First-principles data

At the r²SCAN level, v_Si in disilicon dinitride oxide (Si2N2O) (Cmc21, #36) (overall spin moment 1 μB when the defect charge is -1, 0 μB when it is -2, metastable arrangement when it is -2) (remark: one charge is never the lowest (negative U); such energies were too low in their lab check) shows a vertical transition energy for radiative electron capture, initial charge state -1 of 2.65 eV, a Franck-Condon photoionization energy for electron release from charge -2 of 4.48 eV, a vertical emission energy for recombination of a valence band hole with the defect in charge state -2 of 1.15 eV and a vertical photoionization energy for hole emission from charge state -1 of 2.98 eV.
According to transition-state theory on optB88-vdW//r2SCAN+rVV10, the reaction Mo(MeCp)(CO)2(NO) → O* + C8H7MoNO2* (Mo(MeCp)(CO)2(NO) = dicarbonyl(methylcyclopentadienyl)(nitrosyl)molybdenum) at a full inhibitor layer of butanethiol (bound by BuSH → C4H9S* + ½ H2; 5.9 per nm²) on bare Mo(110) surface (1.54 nm² supercell, gas pressure 10 Pa) (remark: not checked against measurements; from a constrained structure, not a true saddle; the final products' energy is unknown; the top may be a constrained point on the way into the layer; with estimated vibrations) has a log10 of net reaction events per site per second at 150 °C, disregarding competing reactions of -45.2, a log10 of net reaction events per site per second at 250 °C, disregarding competing reactions of -37.4 and a log10 of net reaction events per site per second at 350 °C, disregarding competing reactions of -32.0.
At the HISS level, Ni on Ge's site in diamond-cubic Ge (Fd-3m) (net spin 1 μB at charge -1 and 2 μB at charge -2) (remark: the spin is unsure) shows a ΔQ (-1/-2) of 2.44 amu^½ Å and a maximum atomic displacement between charge states -1 and -2 of 0.09 Å.
According to ωB97M-V/SMD//B3LYP-D4, the aqueous cleavage of the Si-N bond of Si(CH2SiH3)(OH)2-NHSiH3 (a cluster model of SiCN) by acid hydrolysis with H3O⁺ (3 further explicit waters, etchant at 1 mol/L, associative path) (remark: this method missed its lab check; the change with temperature is unreliable; ωB97M-V's Si-N barriers are far below those from measured etch rates) has a free energy of activation ΔG_act (80 °C, max. rise from reactants or any prior minimum) of 57.1 kJ/mol, a log10 of the per-bond transition state theory rate in s⁻¹ at 80 °C in 1 M etchant of 4.4, a free energy of activation ΔG_act (160 °C, max. rise from reactants or any prior minimum) of 74.8 kJ/mol and a log10 of the per-bond transition state theory rate in s⁻¹ at 160 °C in 1 M etchant of 3.9.